gaseous Co(vtms)(CO)2(NO), name: dicarbonyl(nitrosyl)(vinyltrimethylsilane)cobalt | ωB97X-D3(BJ) | shortest Co–C bond length (central atom to ligand) 1.832 Å | longest Co(center)–C(ligand) distance 2.179 Å | Co-N internuclear distance 1.699 Å | ∠C–Co–C 102 deg | C–Co–N angle 114 deg | smallest C-Co-vtms angle 104 degrees